Simulation summary

When Sn at the Cu position in chalcopyrite CuAlSe2 [I-42d, tetragonal] (1 in every 10 substituted) is calculated with LDA (remark: doubtful: it includes the strain energy of another functional's geometry), the ΔE_sub is 2.42 eV.
We ran MS-B86bl on P at the Se position (site 1 of 3) in orthorhombic Cu3SbSe4 [Pmn2_1, orthorhombic] (1 in every 16 substituted) (remark: doubtful: it includes the strain energy of another functional's geometry) and found that its ΔE_sub is 0.55 eV.
We ran LDA on I substituting for Te (site 2 of 4) in a sheet of TaMoTe4 (1 in 24) (remark: doubtful: it includes the strain energy of another functional's geometry) and found that its ΔE_sub is -0.64 eV.
When F at the O position (4-fold site) in hexagonal RbScSe2O6 [P6_3mc, hexagonal] (1 in every 24 substituted) is calculated with r2SCAN+rVV10 (remark: doubtful: it includes the strain energy of another functional's geometry), the ΔE_sub is -0.48 eV.
When In at the Mg position in monoclinic MgLaNi2As2 [C2/m, monoclinic] (1 in every 4 substituted) is calculated with optPBE-vdW (remark: doubtful: it includes the strain energy of another functional's geometry), the ΔE_sub is 1.49 eV.
We ran HSE06 on As at the Sb position (5-fold site) in orthorhombic La2Pd4AgSb3 [C222, orthorhombic] (1 in every 9 substituted) and found that its ΔE_sub is -0.01 eV.
When C at the B position (3-fold site) in orthorhombic TaMn2B4 [Immm, orthorhombic] (1 in every 20 substituted) is calculated with HSE06 (remark: doubtful: it includes the strain energy of another functional's geometry), the ΔE_sub is 2.27 eV.
When Br substituting for O (site 1 of 2) in Sn3O4 [P21/c] (1 in 16) is calculated with r2SCAN+rVV10, the ΔE_sub is 4.31 eV.
When W at the Sc position (8-fold site) in hexagonal Sc5Ge3 [P6_3/mcm, hexagonal] (1 in every 20 substituted) is calculated with PET-OMat-S (machine-learned potential), the ΔE_sub is 1.91 eV.
When Sb at the Se position (site 3 of 4) in triclinic SnGeSe4 [P1, triclinic] (1 in every 24 substituted) is calculated with r2SCAN (remark: doubtful), the ΔE_sub is 1.43 eV.
When Ba at the Rb position (site 2 of 2) in rhombohedral Rb4KH5 [R-3m, rhombohedral] (1 in every 12 substituted) is calculated with r2SCAN+D3(BJ), the ΔE_sub is 0.27 eV.
We ran rVV10 on Bi at the Ta position in triclinic Ta2Pt3S2Se8 [P-1, triclinic] (1 in every 4 substituted) and found that its ΔE_sub is 2.16 eV.
When Pt at the Ni position (site 1 of 2) in orthorhombic Ni3Al2 [Fdd2, orthorhombic] (1 in every 18 substituted) is calculated with SevenNet-0 (machine-learned potential), the ΔE_sub is -0.60 eV.
We ran r2SCAN on Cl at the Se position (site 4 of 6) in monoclinic BiSb3Se6 [P2_1/m, monoclinic] (1 in every 24 substituted) (remark: doubtful) and found that its ΔE_sub is -0.25 eV.
When As at the Al position in tetragonal NiAl2O4 [I4_1/amd, tetragonal] (1 in every 8 substituted) is calculated with PBEsol, the ΔE_sub is 6.09 eV.
When Fe at the Mo position in tetragonal MgMoIr2 [P4/mmm, tetragonal] (1 in every 8 substituted) is calculated with PBEsol, the ΔE_sub is 0.73 eV.
We ran vdW-DF2 on Cd at the In position in rhombohedral HgInAsSe [R3m, rhombohedral] (1 in every 7 substituted) and found that its ΔE_sub is 0.65 eV.
We ran MACE-MPA-0 (machine-learned potential) on P at the As position in tetragonal ZnIn2SnAs4 [I-42m, tetragonal] (1 in every 16 substituted) and found that its ΔE_sub is 0.01 eV.
When C at the N position (site 1 of 2) in monoclinic ScZr5N6 [C2/m, monoclinic] (1 in every 18 substituted) is calculated with SevenNet-l3i5 (machine-learned potential), the ΔE_sub is 1.55 eV.
We ran r2SCAN on Ag at the Hg position in orthorhombic MgHgTe2 [Pmn2_1, orthorhombic] (1 in every 8 substituted) and found that its ΔE_sub is 0.77 eV.
When Al at the Ag position in hexagonal Zr5AgSn3 [P6_3/mcm, hexagonal] (1 in every 4 substituted) is calculated with r2SCAN, the ΔE_sub is -0.99 eV.
When Pb at the Sn position in tetragonal YRh2Sn [P4/mmm, tetragonal] (1 in every 8 substituted) is calculated with TM (remark: doubtful: it includes the strain energy of another functional's geometry), the ΔE_sub is 1.02 eV.
When Cr at the Fe position in tetragonal Fe2PtPdSi2 [P4mm, tetragonal] (1 in every 8 substituted) is calculated with AM05 (remark: doubtful: it includes the strain energy of another functional's geometry), the ΔE_sub is 1.08 eV.
We ran r2SCAN on In at the Ge position in monoclinic KGeH3 [P2_1/m, monoclinic] (1 in every 6 substituted) and found that its ΔE_sub is 1.12 eV.
When Cd at the Ti position in C15 TiCo2 (1 in every 8 substituted) is calculated with PBEsol, the ΔE_sub is 1.54 eV.
When Cd at the Sb position in stephanite (Ag5SbS4) (1 in every 4 substituted) is calculated with BEEF-vdW (remark: doubtful: it includes the strain energy of another functional's geometry), the ΔE_sub is 0.62 eV.
We ran HSE06 on Zr substituting for Sc (site 2 of 3) in Y2Sc3AlN6 [C2] (1 in 12) (remark: doubtful: it includes the strain energy of another functional's geometry) and found that its ΔE_sub is 0.13 eV.
When vanadium at a substitutional site in trigonal Ge [P-3m1, trigonal] (1 in every 36 substituted) is calculated with HSE06 (remark: doubtful: it includes the strain energy of another functional's geometry), the ΔE_sub is 1.64 eV.
When P substituting for As in Pt5ZnAs [P4/mmm] (1 in 4) is calculated with MS0 (remark: doubtful: it includes the strain energy of another functional's geometry), the ΔE_sub is -0.31 eV.
We ran r2SCAN on Hf at the Ti position (site 3 of 3) in orthorhombic Ti3Ta2NbRu6 [Fmm2, orthorhombic] (1 in every 6 substituted) and found that its ΔE_sub is 0.16 eV.
When Sb at the Sn position (site 3 of 3) in monoclinic Sn3Ge5 [Cm, monoclinic] (1 in every 12 substituted) is calculated with vdW-DF3-opt2 (remark: doubtful: it includes the strain energy of another functional's geometry), the ΔE_sub is 0.45 eV.
We ran HSE06 on I at the Te position in trigonal MgZn3Se3Te [P3m1, trigonal] (1 in every 4 substituted) (remark: doubtful: it includes the strain energy of another functional's geometry) and found that its ΔE_sub is 1.52 eV.